compound	symmetry	system	theory	remark	result
HgZn2MgSe4	Pmm2	+0.5% biaxial strain parallel to (001)	HSE06@PBE	-	calculated direct band gap 1.530 eV
γ-trilithium phosphate	-	-	mBJ	doubtful	harmonic mean of the directional hole effective masses 5.334 m0
Ni3Co	Cmmm	+1% biaxial strain parallel to (001)	MEAM (force field)	-	strain-induced change in total energy 2.529 meV per atom; average in-plane stress (σ_xx + σ_yy)/2 (tensile > 0) 3.644 GPa
In2Cu	Amm2	under 1 GPa pressure	DFT (LDA)	-	N(E) within ~0.2 eV of E_F 0.380 states/eV per atom